Computed values

According to PET-MAD-S 1.6 (machine-learned potential), In3Mg3Si2 (#6) (-1.2% equibiaxial strain in (001)) has a strain-induced change in total energy of 1.750 meV per atom and an average in-plane stress (tensile positive) of -1.063 GPa.

According to MACE-MPA-0 (machine-learned potential), bct Sn (#139) (uniaxial strain ε = -3.6% along [100]) has a strain-induced change in total energy of -2.559 meV per atom and a tension-positive uniaxial stress of 0.660 GPa.

According to PBEsol, Bi3Sb5 (R3m) (-0.75% biaxial strain in the (0001) plane) has a strain-induced change in total energy of 1.046 meV per atom and an average in-plane stress (tensile positive) of -0.698 GPa.

According to SevenNet-0 (machine-learned potential), AlGaP2 (#115) (uniaxial strain ε = +1.5% along [100]) has a strain-induced change in total energy of 1.210 meV per atom and a tension-positive uniaxial stress of 1.256 GPa.